Calculated properties

Q: What does RPBE give for an ordered alloy with Pb on 1 of 16 Ru sites in Ru (P63/mmc) (neutral Ru15Pb cell of symmetry P-6m2)?
A: The mean lattice parameter ⟨a⟩ (host-cell basis) is 2.768 angstrom and the c_avg (host-cell basis) is 4.386 angstrom.

Q: What does r²SCAN give for an O atom (bonded to 1 In and 3 Zn; 2.85 Å from the defect) at interstitial H (charge -1; as H on metal; nearest metals Zn at 1.6 Å, Zn at 1.7 Å, Zn at 2.9 Å, Zn at 3.2 Å and Zn at 3.2 Å) in amorphous In-Zn mixed oxide with a molar In-to-Zn ratio of 1:5 (remark: such values missed their lab check; a learned potential made the glass; usually not the lowest form at this charge; includes a lasting rearrangement of the glass)?
A: The ¹⁷O quadrupole coupling C_Q (eQV_zz/h) is -2.14 MHz and the EFG asymmetry parameter η is 0.85.

Task: estimate the r²SCAN result for the V_Nb–Cl complex in Nb4N3 (No. 139) (most stable of the nonequivalent Nb vacancy sites, Cl with 5 Nb and 8 N neighbors) (remark: rough, from a coarse k-mesh).
Answer: defect relaxation volume 6.3 Å^3

Task: estimate the RPBE//r2SCAN+rVV10 result for AlN(0001) with 75% of the surface Al atoms terminated by OH and 25% by H2O, after adsorption of 6.0 HF/nm² (periodic surface cell, 1.00 nm² in area) (remark: a rebuilt layer, which a real surface needn't reach; the polar slab has an unscreened field; the starting surface has a lower form).
Answer: vacuum-level shift ΔE_vac from the unmodified surface, with the slab-interior potential as reference 1.24 eV

Task: estimate the r2SCAN with semicore states result for an In atom (bonded to 5 O at 2.08 to 2.28 Å) in amorphous InGaZnO_x (In/Ga/Zn molar ratio 3/2/1) (defect-free, melt-quenched sample 3) (remark: such values missed their lab check, which had only other elements; a learned potential made the glass; the sign means little, as η is near 1).
Answer: QCC C_Q for In-115 112 MHz

Q: What does LAK on r2SCAN geometries give for an O atom (bonded to 3 Ga; 2.76 Å from the defect) at interstitial H (charge -1; as H on metal; nearest metals Ga at 1.5 Å, Ga at 2.5 Å, Ga at 2.8 Å, Ga at 3.2 Å and Ga at 3.4 Å) in amorphous Ga2O3 (remark: such values missed their lab check; a learned potential made the glass; usually not the lowest form at this charge)?
A: The ¹⁷O quadrupole coupling C_Q (eQV_zz/h) is 6.46 MHz.

Q: What does r2SCAN+rVV10 give for the band of the Si-O stretch of OH bonded to Si (mixed with the bend of OH bonded to Si; motion of the slab's own bonds; 5 modes per cell) at the reacting site after the step Ta-O-H* + HfCl4 → Ta-O-HfCl3* + HCl (earlier: TaCl5 binds at O-H and loses Cl as HCl, then H2O replaces the grafted group's Cl with OH, releasing HCl (four times)) on α-cristobalite SiO2(101) with 4.9 single silanols per nm² (1.6 nm² cell) (remark: not checked against measurements; the product may have lower forms)?
A: The IR intensity per cell with the field normal to the surface is 230 km/mol.

Q: What does r²SCAN give for the complex formed by a Cu interstitial and Hf-site Sc in monoclinic HfO2 (No. 14) (energetically preferred configuration in each charge state) (remark: not checked against measurements)?
A: The Ω_rel for q = +1 with E_F at the valence-band maximum is 5.8 Å^3 and the relaxation volume ΔV_rel of the +1 charge state, Fermi energy at the conduction band edge is 6.7 Å^3.

Task: estimate the r²SCAN result for Ge substituting for Al at the Σ5 (310)[001] symmetric tilt grain boundary in θ-CuAl2 (one segregated atom for every 0.91 nm² of boundary) (remark: not checked against measurements).
Answer: energy of the solute at its most stable segregation site minus that on a substitutional site in bulk CuAl2 -0.17 eV

Q: What does r2SCAN+rVV10//rev-vdW-DF2 give for the reaction HI* → H* + I* on Si-terminated MnP-type RhSi(011) (axes b < a < c) precovered with 8.8 I per nm² (slab area 1.58 × 10⁻¹⁴ cm² per cell) (remark: the same calculation in rev-vdW-DF2 missed its lab check on clean surfaces' barriers; the barrier may be too high, as the path starts above the reactants' lowest state; the barrier may be too low, as DFT didn't follow the whole path)?
A: The activation energy from the adsorbed reactant is 1.24 eV and the E_a,app (from the gas-phase reactant) is 0.90 eV.

Task: estimate the r²SCAN result for Sb diffusion via vacancies in TaN (No. 187) (substituting for N, as a complex with a vacant N site) (remark: this method missed its lab check; a structure wasn't relaxed in its final electronic state).
Answer: extrinsic diffusion activation energy (fixed vacancy concentration) 4.17 eV

Task: estimate the CCSD(T)//ωB97X-D3(BJ) result for gaseous Ni(C2H4)(CO)2 (name: dicarbonyl(ethylene)nickel) (remark: not checked against measurements).
Answer: vertical electron affinity 0.03 eV, EA_ad 0.24 eV and vertical photodetachment energy of the anion 0.32 eV

Q: What does HISS give for a Si dangling bond backed by C_2O in the interface region of SiO2 on the 3C-SiC(001) substrate (0.8 Å into the 3C-SiC from interface 1, total charge 0, reaction: Si• + H2 → Si-H + H) (remark: one path at one site in one model; may include a change elsewhere in the stack; the products have a lower arrangement; the same calculation in HSE06 missed its lab check)?
A: The FS energy referenced to the separated reactants, neutral dangling bond and gas-phase H2 is 1.43 eV.

Task: estimate the r2SCAN+rVV10 result for Al0.75Sc0.25N:Hf,C (layered hexagonal, planarity enforced, Hf = 2.08% of cations, C = 2.08% of anions) (cell and ions relaxed to zero stress, single Al35Sc12HfCN47 SQS cell).
Answer: crystal volume per cation-sublattice site 21.44 Å^3 and c/a 1.255

Task: estimate the r²SCAN result for La_W substitutional defect in amorphous W4N (site average) (remark: not checked against measurements; a learned potential made the glass).
Answer: energy of substitution with La and W chemical potentials taken from the bulk elements 2.84 eV

Q: What does r2SCAN+rVV10 give for the etch step (*Si)2(*SiH)SiH + Br(g) → (*Si)2(*SiH)Si• + HBr(g) (Br• taking H) on (100) silicon with a 2×1 dimer reconstruction and every dimer atom singly H-terminated (simulation box with 1.18 nm² in-plane area) (remark: its k-points omit Γ, so the gap may be too wide; the saddle may be that of another motion)?
A: The calculated energy gap E_g of the thin slab with its surface states at the transition state is 0.88 eV.